DFT results

At the r2SCAN+rVV10 level, ZnTiF6 [R-3] shows a net magnetic moment of 0.00 μB/atom. According to HSE06 with charge correction, with the valence edge from PBE+U shifted to HSE06, 6-nm-thick Ba-doped Al₆Ga₁₆In₁₄N₃₆ has a level above the valence edge of 1.141 eV. According to ΔSCF r2SCAN, OV⁰ with C at a back site in 3C-SiC strained by (+1.2%, +0.6%, +1%) has a zero-phonon line of 1.025 eV. According to r²SCAN, DyFeNiSi₂ [I-4m2, #119] (spin-unpolarized) has a formation energy of -0.70 eV/atom. At the r²SCAN level, Y2NiRu [Fm-3m] shows a density of 7.20 g/cm³, an energy above competing phases of 10 meV/atom, a cohesive energy of 5.14 eV/atom and a states at Fermi level of 0.35 per eV per atom. According to r2SCAN+rVV10, Cd(OH)₂·2H₂O [C2/m, #12] has a formation energy of -1.12 eV/atom. According to LDA, YRu₂P₂ [I4/mmm, #139] has a volume of 15.0 Å³/atom. According to GGA-PBE, the (0001) surface of KPa4Sb5 [R-3m] (another cut) has a surface energy of 0.54 J/m2. At the r2SCAN level, GaN, doped with 10^17.2 cm⁻³ Mg and 10^16.75 cm⁻³ Ge, grown at 700 °C with anion share 1 and 10^0 bar of hydrogen (remark: hydrogen from H2 or its compound with the anion, whichever gives it the lower chemical potential) shows a Fermi level at 300 K of 0.230 eV and an acceptor level of 0.218 eV. According to PBE-D4, Si-doped BPO₄ (ATS topology) with a charge-balancing proton has a binding of NH3 of 135 kJ/mol, a binding of H2O of 64.8 kJ/mol, a binding of PH3 of 52.4 kJ/mol and a largest sphere that passes of 5.2 Å. According to r²SCAN, Heusler Ni₂MnGe has a formation energy of -0.29 eV/atom. At the r²SCAN level, La₂Co [I4/mcm, #140] shows a formation energy of 0.06 eV/atom. According to r2SCAN+rVV10, CaTh₃Ni₄(001) [Pmmn, #59] (spin-unpolarized) has a surface energy of 0.63 J/m2. According to PBEsol with a tuned U, a hole in corundum-structured Al₂O₃ under strains of 0% and −2% has a self-trapping energy of 0.565 eV, a hopping barrier of 0.504 eV and an optical depth of 2.53 eV. According to r²SCAN, Na₂MoO₄ [Fddd, #70] has an electron self-trapping energy of 1.07 eV, a depth of the self-trapped electron's level of 2.51 eV and a depth of the level of an electron self-trapped on Mo of 2.51 eV. According to r2SCAN+rVV10, the (110) surface of YScAu2 [Fm-3m] has a surface energy of 1.27 J/m2.